{"compound": "clean Ni(111) single-crystal surface", "system": "ordered monolayer of the phosphonic acid C2H7O3P (R-PO(OH)2 → RPO3H* + ½ H2, R = ethyl)", "method": "optB88-vdW on rev-vdW-DF2 geometries", "remark": "not checked against measurements; a small difference, which magnifies errors", "reaction energy ΔEr per molecule inserted into the monolayer (from 3.21 to 3.85 molecules/nm², negative if downhill) [eV]": -1.5, "reaction energy ΔEr per molecule inserted into the monolayer (from 3.85 to 4.81 molecules/nm², negative if downhill) [eV]": -2.2}